DFT results

| Formula | Symmetry | Case | Theory | Remark | Result | lab value |
|---|---|---|---|---|---|---|
| monoclinic Sc$_{2}$In$_{3}$Ga$_{3}$N$_{8}$ | Cm | V$_\text{Ga}^{0}$ (site 1 of 3), 32-atom cell, from the pure elements | GGA-PBEsol | doubtful: the cell, or its vacuum, may be too small for this result | formation energy 6.34 eV | - |
| tetragonal Ag$_{2}$InGaTe$_{4}$ | I$\bar{4}$2m | (100) face, 12.5 Å film | r2SCAN+D3(BJ)-ATM | doubtful: it includes the strain energy of another functional's geometry | surface energy 0.59 J/m² | - |
| NbMo$_{2}$SSe$_{5}$ | - | free-standing 2D crystal | rev-vdW-DF2 | doubtful | work function 5.60 eV | - |
| hexagonal YbCuBi | P6$_{3}$mc | (10$\bar{1}$0) face, 15.9 Å film | HSE06 hybrid DFT | - | work function 3.95 eV | - |
| hexagonal Y$_{3}$CuGeS$_{7}$ | P6$_{3}$ | P$_\text{S}$ (site 3 of 3), 1 in 14 | r2SCAN meta-GGA | - | net spin moment of the cell 1 μB; largest spin moment on one atom 0.256 μB | - |
| trirutile WV$_{2}$O$_{6}$ | - | (001) face, 12.9 Å film | r2SCAN meta-GGA | - | work function 3.83 eV | - |
| tetragonal Gd$_{2}$O$_{2}$Te | I4/mmm | - | GGA-PBEsol | - | largest spin moment on one atom 6.772 μB | - |
| Fe5CoGe6 | P2/m | Si substituting for Ge (next to 2 Co and 4 Fe), 1 in 12 | GGA-PBEsol | - | substitution energy -0.46 eV | - |
| tetragonal W$_{2}$B | I4/mcm | Ga$_\text{W}$, 1 in 16 | r2SCAN meta-GGA | - | lattice constant a 5.568 Å; lattice constant c 4.728 Å; mean distance from the doped site to its 15 nearest neighbours 2.770 Å; change in volume per atom -0.417 % | - |
| orthorhombic WMo$_{2}$Si$_{6}$ | Fmmm | - | GGA-PBEsol | without LO-TO splitting | highest zone-center phonon 441 cm⁻¹ | - |
| MnGa2O4 | C2/m | (110) surface, 14.3 Å film | GGA-PBEsol | not the ground state | electron affinity 4.19 eV | - |
| rhombohedral Ag$_{3}$VS$_{3}$Se | R3m | Ag$_\text{i}^{0}$, 32-atom cell, from the pure elements | HSE06 hybrid DFT | doubtful: it includes the strain energy of another functional's geometry | formation energy 0.58 eV | - |
| Nb3Si2 | P4/mbm | (100) surface, 6.7 Å film | optB88-vdW | - | density of states within about 0.2 eV of the Fermi level 1.058 states/eV per atom | - |
| anti-ThCr2Si2-type La$_{2}$BiO$_{2}$ | - | Ag$_\text{Bi}$, 1 in 5 | HSE06 hybrid DFT | - | substitution energy 1.27 eV | - |
| orthorhombic Cu$_{2}$CdSiTe$_{4}$ | Fmm2 | - | HSE06 hybrid DFT | - | lattice constant a 8.711 Å; lattice constant b 8.715 Å; lattice constant c 11.90 Å; density 5.718 g/cm³; mean distance to the nearest neighbour 2.590 Å; mean distance from Cd to its 4 nearest neighbours 2.849 Å | Cu2CdSiTe4 (stannite, I-42m): density = 5.86 g/cm³ (300 K, X-ray) |
| pyrite-type MgO$_{2}$ | - | Ru$_\text{Mg}$, 1 in 8 | vdW-DF-cx | doubtful: it includes the strain energy of another functional's geometry | substitution energy 4.10 eV | - |
| rhombohedral In$_{2}$Al$_{3}$P$_{3}$Sb$_{2}$ | R3m | (11$\bar{2}$0) face, 6.2 Å film | DFT-LDA | - | electron affinity 4.95 eV | - |
| trigonal Al$_{3}$BN$_{2}$P$_{2}$ | P3m1 | V$_\text{P}^{0}$ (3-fold site), 32-atom cell | r2SCAN-L | - | density of states within about 0.4 eV of the Fermi level 0.111 states/eV per atom | - |
| tetragonal Y$_{3}$Au$_{2}$Ga | P4/mmm | - | SG4 | doubtful: it includes the strain energy of another functional's geometry | formation energy -0.77 eV per atom | - |
| BaPdZnSb2 | Cmme | P substituting for Sb (4-fold site), 1 in 12 | r2SCAN+rVV10 | doubtful: it includes the strain energy of another functional's geometry | substitution energy 0.29 eV | - |
| tetragonal BaSrMgS$_{2}$I$_{2}$ | I4mm | - | GGA-PBEsol | - | electron effective mass 0.45 electron masses | - |
| RbAuS2 | P4/mbm | - | PET-MAD-S 1.6 (machine-learned potential) | - | shear modulus (Hill average) 15.29 GPa; Young's modulus (Hill average) 39.05 GPa; elastic constant C11 41.42 GPa; elastic constant C12 14.45 GPa; elastic constant C13 13.18 GPa; elastic constant C33 124.8 GPa | - |
| trigonal Ti$_{2}$NbRu$_{6}$Al$_{3}$ | P$\bar{3}$m1 | - | r2SCAN meta-GGA | - | lattice constant a 4.304 Å; lattice constant c 10.54 Å; density 8.601 g/cm³; mean distance to the nearest neighbour 2.614 Å; shortest distance between two atoms 2.598 Å | - |
| monoclinic NbSn$_{2}$PtS$_{8}$ | P2/m | - | rVV10 | - | density of states within about 0.4 eV of the Fermi level 0.313 states/eV per atom; shear modulus (Hill average) 20.46 GPa; Young's modulus (Hill average) 52.29 GPa; Poisson's ratio (Hill average) 0.278 | - |